Calculated properties

α-cristobalite SiO2(101) with a surface F concentration of 4.9 × 10¹⁴ atoms/cm², etch step (*O)2SiF2 + HF(g) + NH3(g) → (*O)SiF3 + *OH + NH3(g) (HF breaking the Si-O back bond, with NH3 as the proton's relay; once the site has reacted with 1 HF), periodic slab with a lateral area of 1.63 nm²
functional: rev-vdW-DF2//r²SCAN+rVV10
remark: r2SCAN+rVV10 missed its lab check on barriers; a barrierless path may exist; a higher saddle may lie on the way; the saddle covers only a later part of the step
activation barrier with respect to the path's initial configuration: 0.12 eV
ΔE‡ measured from the separated reactants: -1.06 eV
overall Ea (max. rise from any state to a later one, incl. desorption): 0.89 eV